Simulation summary

Ta2N in P-31m, P trapped at a vacancy of Ta, P next to 5 Ta and 1 N, host N displaced off the lattice sites by r2SCAN meta-GGA → P LVM energy (lowest of 3 modes, fixed host) 30 meV, intermediate ħω of the three localized P modes in a rigid host lattice 54 meV, highest P vibrational frequency ħω in the rigid-lattice approximation 59 meV